Computed values

When BaAg4Zn4 (I4/m) is calculated with r²SCAN, the volume per atom is 21.2 Å³ per atom.

We ran r²SCAN on Rb4PoO4 (P-1, No. 2) and found that its electron mass 15° off the a-axis is 3.4 m₀, its electron m* at 16° relative to [01−1] is 7.1 m₀ and its electron m* at 27° relative to [1−1−1] is 14 m₀.

We ran r²SCAN on Mg4RuPtGe2 (P-6m2, No. 187) and found that its ρλ along the worst axis is 937 ×10⁻¹⁶ Ω m².

When TlCa2AcTe4 (P2/m, No. 10) is calculated with r2SCAN+rVV10, the E_hull is 50 meV atom⁻¹, the E_coh is 4.17 eV atom⁻¹, the density is 6.00 g/cc and the formation energy per atom including spin-orbit coupling is -1.566 eV atom⁻¹.

When Na3NpBr6 (P2_1/c, No. 14) is calculated with r2SCAN+U, the average Bader volume per Na atom is 10.5 Å^3, the average Bader volume per Np atom is 22.0 Å^3 and the average Bader volume per Br atom is 42.6 Å^3.

We ran r2SCAN+U on LiNiAsO4 (Pnma) and found that its incompressibility is 101 GPa.

When Li2UTi2Se6 (C2/m, No. 12) is calculated with r²SCAN, the Vzz(Li) is 0.02 ×10²¹ V/m², the Vzz(Ti) is 0.89 ×10²¹ V/m², the electric field gradient asymmetry η at the titanium nucleus is 0.43, the magnitude of CQ(Ti) is 5.32 MHz and the highest zero-field quadrupole resonance frequency of the Ti nuclei is 1.12 MHz.

We ran r²SCAN on Sr2AgSi2 (C2/m, No. 12) and found that its n(Ag 4d) per atom summed over filled states is 9.8, its silver 4d band centre (filled states only, Fermi level at zero) is -5.15 eV, its n(Si 3p) per atom summed over filled states is 3.7 and its silicon 3p band centre (filled states only, Fermi level at zero) is -2.00 eV.

We ran r2SCAN shifted to the HSE06 gap on CaSc2PaS6 (R3, No. 146) and found that its refractive index for 589 nm light polarised normal to the c axis is 2.91 and its refractive index along the c axis at 589 nm is 3.09.

When CaLa2RuO6 (P2_1/c, No. 14) is calculated with r²SCAN, the Ru local moment is 1.17 Bohr magnetons.

We ran r2SCAN+rVV10 on MnIn2Se2S2 (C2) and found that its shear modulus G is 16.6 GPa, its Young's modulus (Y) is 43.0 GPa, its Poisson's ratio is 0.30, its density is 4.61 g/cc, its bulk modulus is 34.8 GPa and its universal anisotropy index A^U is 1.4.

When Cr2Ni9Al (P4/mmm, No. 123) is calculated with r²SCAN, the unscreened Drude plasma energy is 3.08 eV, the lowest principal unscreened plasma frequency is 2.43 eV, the lowest plasmon excitation energy is 12.14 eV, the −ε′/ε″ (633 nm) is 0.37, the αs (opaque sample) is 33 % and the visible light transmittance of a 10 nm film is 14 %.